1. the reaction SiHF2* → SiHF* + F* on Si-terminated ZrSi2(021) (axes c < a < b): harmonic transition-state theory on r2SCAN+rVV10//rev-vdW-DF2 (remark: the same calculation in rev-vdW-DF2 missed its lab check on barriers) base-10 logarithm of the forward reaction rate constant in s⁻¹ at 200 °C 1.1, base-10 logarithm of the forward reaction rate constant in s⁻¹ at 300 °C 3.1, base-10 logarithm of the forward reaction rate constant in s⁻¹ at 400 °C 4.5, log10 of the reverse rate coefficient in s⁻¹ per surface site at 300 °C, for unit coverages of the reacting species 2.3
2. hexagonal gallium(III) nitride (space group P6₃mc, no. 186), interstitial O at the threading mixed (a+c) dislocation, 1/3⟨11-23⟩ dislocation on (1-100), line parallel to [0001], energetically preferred core among those found, defect–defect distance along the line 10.4 Å: HSE06 on r2SCAN geometries (remark: the same calculation in r2SCAN missed its lab check in Si; the core shifts or is rebuilt, so it depends on the defects' spacing; may not be converged with the cell's size; the clean core glided as it trapped holes) defect–dislocation interaction energy, attraction counted as positive, Fermi energy 1 eV above the valence band edge 3.91 eV, defect–dislocation interaction energy, attraction counted as positive, Fermi energy 2.79 eV above the valence band edge 4.96 eV
3. H-covered Si(100)-p(2×1) with all dimers doubly occupied (one H per dimer Si), V atom (in C6H18N3V; bonded to 3 N, and to Si of the surface) of the adsorbed product of the step Si-H* + V(NMe2)4 → Si-V(NMe2)3* + HNMe2, areal coverage of 0.85 per square nanometer: HSE06 ΔSCF on r2SCAN+rVV10 geometries (remark: its lab check passed, but had no case like this; its calibration, in a metal, may not carry over; the product may have lower forms; about the mean of a spin-split line; less sure for a transition metal in a compound) BE(V 2p3/2) relative to E_vac of the surface prior to adsorption (single-line experimental calibration) 517.96 eV
4. V_Al near the SiO₂/Al₀.₂₅Ga₀.₇₅N interface on the polar faces of Al₀.₂₅Ga₀.₇₅N, 3.9 Å deep in Al₀.₂₅Ga₀.₇₅N from interface 2, the N-polar (000-1) face of Al₀.₂₅Ga₀.₇₅N in contact with SiO₂, 4-fold N coordinated: HSE06 hybrid DFT (remark: one site in one model; the defect moves or rebonds away from this site; not converged with the cell's size; this method missed its lab check) E(+4/+3) − EV, with EV of Al₀.₂₅Ga₀.₇₅N 0.02 eV, (+4/+3) charge transition level below the CBM of Al₀.₂₅Ga₀.₇₅N 3.70 eV, defect level (+4/+3) above EV of a-SiO₂ 0.95 eV, separation between the amorphous SiO₂ conduction-band edge and the +4/+3 trap level, EC − Et 6.52 eV, E(+3/0) − EV, with EV of Al₀.₂₅Ga₀.₇₅N 1.05 eV, (+3/0) charge transition level below the CBM of Al₀.₂₅Ga₀.₇₅N 2.67 eV
5. amorphous In-Zn-O with In:Zn = 5:1, O atom (bonded to 3 In and 1 Zn; 3.47 Å from the defect) at an O vacancy (charge 0; the missing O was bonded to 2 In and 1 Zn; nearest metals Zn at 1.7 Å, In at 2.1 Å, In at 2.5 Å, Zn at 2.7 Å and In at 3.0 Å): LAK on r2SCAN geometries (remark: such values missed their lab check; a learned potential made the glass; it may ionize in a larger cell) ¹⁷O QCC (C_Q) 3.00 MHz
6. atomic nitrogen on the stepped (211) surface of rhodium, least strongly bound atom of the N adlayer (5.6 nm⁻², 4 per cell), lowest-energy site, other adatoms remaining on the surface: rev-vdW-DF2 (remark: metastable, as a structure with two adatoms bonded lies lower) ν_min(N) (lowest of 3 modes, fixed host) 313 cm^-1, N vib. freq. (fixed host, 2nd highest of 3 modes) 353 cm^-1, N local vibrational mode (LVM) frequency, highest of three, host frozen 399 cm^-1
7. a-In–Ga–Zn–O with cation ratio In:Ga:Zn = 1:1:4, Zn atom (with a share of the trapped electrons; neighbours O at 1.87, 2.00 and 2.49 Å; nearest metal Zn at 2.48 Å; 1.58 Å from the defect) at an O vacancy with one H 3.8 Å away (charge -1; as H on metal; the missing O was bonded to 1 In, 1 Ga and 2 Zn; the metals nearest to the vacant site are Zn at 1.6 Å, In at 1.6 Å, Zn at 2.1 Å, Zn at 2.4 Å and Ga at 2.9 Å): HSE06 ΔSCF on r2SCAN geometries (remark: not checked against measurements; a learned potential made the glass; it may ionize in a larger cell; metals trap two of the electrons, and in HSE06 such forms are almost never as stable as charge +1; without the cell's charged background, about 0.2 eV higher per unit of positive charge) zinc 2p core-level binding energy minus its mean value in the film without defects 0.00 eV
8. amorphous In-Ga oxide (In:Ga = 2:1), O atom (bonded to 4 In at 2.16 to 2.30 Å), defect-free, quenched sample 6: HSE06 on r2SCAN geometries (remark: such values missed their lab check; a learned potential made the glass) ¹⁷O QCC (C_Q) 4.59 MHz
9. aqueous cleavage of the Si-H bond of Si-H at a corner of a ten-atom cage cut from silicon and capped with H, as on a (111) face (a cluster model of silicon) by F⁻ with NH4⁺, 3 extra explicit H2O, [preassociated etchant] = 1 M, associative alternative to the lowest-energy path found: ωB97M-V/SMD//B3LYP-D4 (remark: this method missed its lab check; rough, as a constrained structure stands in for a saddle) Gibbs energy of activation at 25 °C taken as the largest increase from the reactants or any preceding minimum 135.1 kJ/mol
10. one Cl atom on free-standing monolayer 1H-WSe2 with two Se vacancies, one in each face and as close as they can be: transition-state theory on RPBE-D3(0) on r2SCAN+rVV10 geometries (remark: not checked against measurements; bonds of the sheet break open; rough, by a factor of ten or more; no tunnelling) log10 of the rate constant in s⁻¹ for crossing the barrier through the sheet from the landing site at 25 °C -41.5, log10 of the rate constant in s⁻¹ for crossing the barrier through the sheet from the landing site at 400 °C -11.4
11. a (001) superlattice of perovskite BaTiO3 and BaZrO3, 3 and 1 cation planes in turn, stress-free, space group Pmc21: DD-PBE0 on r2SCAN+rVV10 geometries (remark: not checked against measurements) computed bandgap 4.2 eV
12. alpha-quartz silicon dioxide, Mg–P complex (MgSi–PSi), spin state with total moment 1 μB for defect charge 0 and 0 μB for defect charge -1: HSE06 hybrid DFT (remark: such values missed their lab check) Franck–Condon relaxation energy in charge state 0 after a vertical transition from charge state -1 0.89 eV, Huang–Rhys factor in charge state 0, starting from the geometry of charge state -1 23, effective phonon frequency ħΩ for charge state 0 in the 0/-1 configuration coordinate diagram 28 meV, Franck–Condon relaxation energy in charge state -1 after a vertical transition from charge state 0 1.38 eV, Huang–Rhys factor in charge state -1, starting from the geometry of charge state 0 32, effective phonon frequency ħΩ for charge state -1 in the 0/-1 configuration coordinate diagram 36 meV
13. reaction Al(dmap)(CH3)2* → Al(CH3)2* + dmap* on Al/Ni-terminated NiAl(110) precovered with 2.4 dmap per nm², 1.64 nm² cell, dmap: 1-dimethylamino-2-propoxide: optB88-vdW//rev-vdW-DF2 (remark: the same calculation in rev-vdW-DF2 missed its lab check on clean surfaces' barriers; the layer has a lower arrangement that the search missed; the layer rearranges into a higher form than its reference, and a lower one may exist; it binds differently on the clean surface) transition-state destabilisation relative to the clean surface, both energies referenced to the gas (positive = less stable) 1.25 eV
14. WSi2 (space group I4/mmm), W vacancy: r2SCAN meta-GGA (remark: this method missed its lab check on diffusion in compounds; uses lower magnetic states in which it wasn't relaxed) migration barrier in the basal plane 6.33 eV, c-axis migration barrier 7.92 eV
15. H2 adsorbed on Ir(211) precovered with 2.2 (Cp) per nm², 1.82 nm² cell: r2SCAN+rVV10//rev-vdW-DF2 (remark: the same calculation in rev-vdW-DF2 missed its lab check on clean surfaces; it may split as it lands) adsorbate binding energy (negative = attractive) -0.13 eV
16. reaction Co(iPr-amd)2* → Co(CH3CH(CH2)NC(CH3)NCH(CH3)CH3)(iPr-amd)* + H* on Co/Si-terminated CoSi(100) precovered with 2.6 CH3 per nm², 1.56 nm² cell, iPr-amd: N,N'-diisopropylacetamidinate: harmonic transition-state theory on optB88-vdW//rev-vdW-DF2 (remark: the same calculation in rev-vdW-DF2 missed its lab check on clean surfaces' barriers; may be too fast, as any rise to the separated fragments isn't counted) base-10 logarithm of the reaction probability per incident gas molecule at 300 °C, if not blocked by the layer 0.0
17. Hf(NEtMe)4 adsorbed on hydroxylated monoclinic HfO2(-111), with 2.3 terminal OH, 2.3 bridging OH and 2.3 H2O per nm², molecularly adsorbed at 0.76 per nm²: rev-vdW-DF2//r2SCAN+rVV10 (remark: not checked against measurements; at best metastable, as a reacted form is lower in r2SCAN+rVV10; a bond of the surface opens) electronic adsorption energy ΔE_ads, exothermic negative -0.88 eV
18. monoclinic IGZO (space group P2/m, no. 10), Li–F complex (Li_{Zn}–Fᵢ), ordered cation arrangement, net magnetization 1 μB (q = -1), 0 μB (q = -2): DD-r2SCAN (remark: the pair isn't bound at some charges; such values missed their lab check) Franck–Condon relaxation energy in charge state -1 after a vertical transition from charge state -2 1.24 eV, Huang–Rhys factor in charge state -1, starting from the geometry of charge state -2 39, effective phonon frequency ħΩ for charge state -1 in the -1/-2 configuration coordinate diagram 28 meV, Franck–Condon relaxation energy in charge state -2 after a vertical transition from charge state -1 1.61 eV, Huang–Rhys factor in charge state -2, starting from the geometry of charge state -1 47, effective phonon frequency ħΩ for charge state -2 in the -1/-2 configuration coordinate diagram 31 meV
19. hexagonal La2O3 (space group P-3m1), C on O's site, net spin 1 μB at charge +3 and 2 μB at charge +2, in a metastable form at charge +3: r2SCAN meta-GGA (remark: one charge is never the lowest (negative U); such energies were too low in their lab check) vertical emission energy for radiative capture of an electron by the defect in charge state +3 1.87 eV, vertical absorption energy for exciting an electron from the defect at charge +2 to the conduction band 4.02 eV
20. gaseous ReO3, name: rhenium trioxide: binary-encounter-Bethe (BEB) theory on Hartree-Fock orbitals with an ωB97M-V threshold (remark: not checked against measurements; its ionization threshold is unsure) electron-impact ionisation rate coefficient for Maxwellian electrons at kT = 2 eV 5.8e-17 m³/s, electron-impact ionisation rate coefficient for Maxwellian electrons at kT = 3 eV 6.5e-16 m³/s, electron-impact ionisation rate coefficient for Maxwellian electrons at kT = 5 eV 5.7e-15 m³/s
21. amorphous In-Ga-Zn oxide (In:Ga:Zn = 5:1:3), O atom (bonded to 2 In and 2 Zn; 3.23 Å from the defect) at interstitial H (charge -1; as H on metal; nearest metals In at 1.8 Å, In at 1.9 Å, Zn at 2.7 Å, Zn at 3.4 Å and In at 3.4 Å): LAK on r2SCAN geometries (remark: such values missed their lab check; a learned potential made the glass; usually not the lowest form at this charge; includes a lasting rearrangement of the glass; the sign means little, as η is near 1) ¹⁷O QCC (C_Q) -2.20 MHz
22. hexagonal tantalum diboride (space group P6/mmm, no. 191), C at an interstitial site (Cᵢ), in 1 bar CH₄ + 1 bar H₂, provided no compound precipitates: r2SCAN meta-GGA (remark: not checked against measurements; the real crystal is probably full of vacancies, unlike this ideal one) log10 of the carbon solubility (atoms per host atom) at 100 °C -84.1, log10 of the carbon solubility (atoms per host atom) at 400 °C -44.3, log10 of the carbon solubility (atoms per host atom) at 800 °C -25.6
23. hydrogen interstitial defect in a-In-Sn-O, In/Sn = 9/1, 153-atom cell, configuration 1: HSE06 hybrid DFT (remark: a learned potential made the glass; not checked against measurements; the RPA puts such levels lower in energy) level depth EC − ε(+1/-1) with each charge at its own most stable site (charge -1 limited to the hydride form) -1.65 eV, CTL (+1/-1) depth from the CBM, most stable site at each charge -1.24 eV
24. gas-phase TS for protolytic formation of RhCl₄F₂ from RhCl₃F₃ and HCl with release of HF, 2S+1 = 4: ωB97X-D3(BJ) distance between the H and F atoms of the bond being made 0.94 angstrom, Mayer bond order of the forming H-F bond 0.89